DFT results

[r2SCAN meta-GGA] BaAlInSe2Te2 in Ama2: static dielectric constant = 10.5
[r2SCAN meta-GGA] Sb2SiO5 in Cmc21 (remark: doubtful: it relaxed to a cell whose proportions differ from the given one's by over 8%): static dielectric constant = 22.2
[DFT (PBEsol)] Cd2ZnSeTe2 in I-4m2 (remark: doubtful): static dielectric constant = 12.0
[r2SCAN meta-GGA] Zn2SiTe4 in I-42m: static dielectric constant = 10.4